DFT results

(001) CdSbS2Cl surface in Pnma, 6.4 Å thick
functional: HSE06
calculated band-gap energy: 2.03 eV

A15 Mo3Ge, Vac_Mo^0, 32-atom supercell, Mo-rich conditions
functional: LDA
ΔEf: 1.97 eV

NiFe, slab cut parallel to the (101) plane, slab thickness ca. 10 Å, Miller indices {111} in the underlying cubic lattice, Ru substitution at the outermost Fe positions
functional: r2SCAN
near-Fermi-level density of states (DOS, window half-width ≈ 0.2 eV): 0.634 states/eV per atom
spin polarization P close to the Fermi level: -29.21 %
largest local spin magnetic moment μ_spin: 3.014 Bohr magnetons

(010) HfO2 surface in P21212, 10.3 Å thick
functional: LDA
valence band maximum below the vacuum level: 4.57 eV

Li2TaNbO6 in Amm2, Vac_Li^0, 30 atoms per supercell
functional: r2SCAN
calculated widest DOS gap near the Fermi level EF: 3.780 eV
calculated occupied-unoccupied gap: 0.000 eV

Zn2InAlGa2O8 in Cm
functional: MACE-MPA-0+D3(BJ) (machine-learned potential)
V/N: 11.1 Å³/atom

Li2Si in R-3m, Li_i^0, 24 atoms per supercell
functional: MS2
near-Fermi-level density of states (DOS, window half-width ≈ 0.4 eV): 0.197 states/eV per atom

NbW3Se8 in P-6m2, W_Se^0 (site 2 of 4), 36 atoms per supercell
functional: GFN1-xTB (tight binding)
near-Fermi-level density of states (DOS, window half-width ≈ 0.4 eV): 0.392 states/eV per atom

Ti2CN in R-3m, Pb_Ti (next to 6 C), Pb doping level: 25%
functional: r2SCAN
near-Fermi-level density of states (DOS, window half-width ≈ 0.4 eV): 0.123 states/eV per atom

(110) zinc-blende GaAs surface, 12.2 Å thick
functional: WC
remark: doubtful: it includes the strain energy of another functional's geometry
γ_surf: 0.72 J m⁻²
measured: surface energy 0.86 J/m² (zinc-blende, (110) face)

(100) CoNiCu surface in Imm2, 4.9 Å thick
functional: PBEsol
average nearest-neighbor distance: 2.365 Å
separation of the film's two opposite outermost atomic planes: 3.826 Å
shortest nearest-neighbor distance: 2.314 Å

spinel ZnGa2O4 in Fd-3m, Zn_Ga^0, 28-atom supercell, elemental reference states
functional: PBEsol
ΔEf: 2.96 eV